{"formula": "RuPS(100) surface", "sg": "P21/c", "case": "5.3 Å thick", "xc": "DFT (PBEsol)", "work function φ [eV]": 4.93}
{"formula": "CuAu2(001) surface", "sg": "I4/mmm", "case": "21.9 Å thick", "xc": "DFT (PBEsol)", "work function φ [eV]": 5.07}
{"formula": "Nb2ZrHfSi2(100) surface", "sg": "I4mm", "case": "3.8 Å thick", "xc": "r2SCAN meta-GGA", "work function φ [eV]": 3.78}
{"formula": "ZnAu3Y4(110) surface", "sg": "P4/mmm", "case": "10.1 Å thick", "xc": "DFT (PBEsol)", "work function φ [eV]": 3.43}
{"formula": "Ga2Au2CaSr(11-20) surface", "sg": "P-3m1", "case": "6.8 Å thick", "xc": "r2SCAN meta-GGA", "work function φ [eV]": 3.41}
{"formula": "NbTi5(110) surface", "sg": "Amm2", "case": "7.8 Å thick", "xc": "r2SCAN meta-GGA", "work function φ [eV]": 3.62}
{"formula": "AlAu5", "case": "(10-10) slab, ~13 Å thick ({11-20} of the parent hexagonal lattice), outermost Au replaced by Hg", "xc": "TM", "work function φ [eV]": 4.45}
{"formula": "ZrCuSn", "sg": "P63mc", "case": "(11-20) surface, 6.6 Å film", "xc": "r2SCAN+D3(BJ)-ATM", "work function φ [eV]": 4.25}